β-CSi, Si-site Al, Δμ$_{i}$ = 0 for all elements, relative to the elemental phases by HSE06 (remark: not checked against measurements) → defect formation energy with E$_{F}$ halfway between the VBM and CBM 1.35 eV, ground-state defect charge for E$_{F}$ − E$_{V}$ = E$_{g}$/2 -1 e, ΔE$_{f}$(q = -1) with the Fermi energy at the VBM 2.46 eV
wurtzite AlN (space group P63mc), interstitial Fe, with the pure elements as reservoirs by HSE06 (remark: a lower state may be missing; a hybrid suits this metal reservoir poorly; not checked against measurements) → defect formation energy with E$_{F}$ halfway between the VBM and CBM 5.30 eV, ground-state defect charge for E$_{F}$ − E$_{V}$ = E$_{g}$/2 1 e, ΔE$_{f}$(q = +3) with the Fermi energy at the VBM 0.25 eV, ΔE$_{f}$(q = +2) with the Fermi energy at the VBM 0.46 eV, ΔE$_{f}$(q = +1) with the Fermi energy at the VBM 2.50 eV, ΔE$_{f}$(q = 0) with the Fermi energy at the VBM 6.55 eV
bixbyite In$_{2}$O$_{3}$, H interstitial, Δμ$_{i}$ = 0 for all elements, relative to the elemental phases by rev-vdW-DF2 with HSE06 band edges (remark: a lower state may be missing; not checked against measurements) → defect formation energy with E$_{F}$ halfway between the VBM and CBM -1.20 eV, ground-state defect charge for E$_{F}$ − E$_{V}$ = E$_{g}$/2 1 e
cristobalite-like GeSe$_{2}$ (space group No. 122), Ge-site In, Δμ$_{i}$ = 0 for all elements, relative to the elemental phases by HSE06 (remark: a lower state may be missing; not checked against measurements) → defect formation energy with E$_{F}$ halfway between the VBM and CBM -0.34 eV, ground-state defect charge for E$_{F}$ − E$_{V}$ = E$_{g}$/2 -1 e, ΔE$_{f}$(q = +1) with the Fermi energy at the VBM 0.36 eV, ΔE$_{f}$(q = 0) with the Fermi energy at the VBM 0.59 eV, ΔE$_{f}$(q = -1) with the Fermi energy at the VBM 0.89 eV
cuprite Cu$_{2}$O, O-site N, Δμ$_{i}$ = 0 for all elements, relative to the elemental phases by rev-vdW-DF2 with HSE06 band edges (remark: not checked against measurements) → defect formation energy with E$_{F}$ halfway between the VBM and CBM 2.61 eV, ground-state defect charge for E$_{F}$ − E$_{V}$ = E$_{g}$/2 -1 e
TeZn (space group No. 216), Zn-site Ni, Δμ$_{i}$ = 0 for all elements, relative to the elemental phases by rev-vdW-DF2 with HSE06 band edges (remark: not checked against measurements) → defect formation energy with E$_{F}$ halfway between the VBM and CBM 1.29 eV, ground-state defect charge for E$_{F}$ − E$_{V}$ = E$_{g}$/2 -1 e
hexagonal BN, C interstitial, Δμ$_{i}$ = 0 for all elements, relative to the elemental phases by HSE06 (remark: a lower state may be missing; not checked against measurements) → defect formation energy with E$_{F}$ halfway between the VBM and CBM 6.84 eV, ground-state defect charge for E$_{F}$ − E$_{V}$ = E$_{g}$/2 -1 e, ΔE$_{f}$(q = +2) with the Fermi energy at the VBM 4.09 eV, ΔE$_{f}$(q = +1) with the Fermi energy at the VBM 5.63 eV, ΔE$_{f}$(q = 0) with the Fermi energy at the VBM 7.37 eV, ΔE$_{f}$(q = -1) with the Fermi energy at the VBM 9.60 eV
Al$_{7}$N$_{8}$Sc (space group No. 8), Sc-site Ba, chemically ordered alloy, elemental reservoirs (Δμ$_{i}$ = 0 for all species) by HSE06 (remark: a hybrid suits this metal reservoir poorly; not checked against measurements) → defect formation energy with E$_{F}$ halfway between the VBM and CBM 7.23 eV, ground-state defect charge for E$_{F}$ − E$_{V}$ = E$_{g}$/2 -1 e, ΔE$_{f}$(q = +2) with the Fermi energy at the VBM 6.11 eV, ΔE$_{f}$(q = +1) with the Fermi energy at the VBM 6.78 eV, ΔE$_{f}$(q = 0) with the Fermi energy at the VBM 8.04 eV, ΔE$_{f}$(q = -1) with the Fermi energy at the VBM 9.92 eV